## rhombohedral ordered Hf₀.₇₅Zr₀.₂₅N (R3m, #160), neutral Zr vacancy defect, 32-atom cell
r²SCAN results
mean outward shift of the defect site's first shell of neighbours: 0.122 Å
largest shift of a host atom: 0.127 Å

## orthorhombic WP₂ (Cmc2₁, #36), substitutional Ag impurity at the W site, 25% Ag
r²SCAN results
lattice constant a: 3.235 Å
lattice constant b: 11.38 Å
lattice constant c: 5.105 Å
mean distance from the doped site to its 7 nearest neighbours: 2.740 Å
change in volume per atom: 5.933 %

## enargite-type Cu₃SbS₄, substitutional Te impurity at the Sb site, 1 in 4
WC results
density of states within about 0.4 eV of the Fermi level: 0.361 states/eV per atom

## monoclinic ordered Cd₀.₅Mg₀.₃₇₅Zn₀.₁₂₅S₀.₂₅Te₀.₇₅ (Cm, #8)
PET-OMat-S (machine-learned potential) results
transverse speed of sound in a polycrystal: 1.775 km/s
elastic Debye temperature: 187.0 K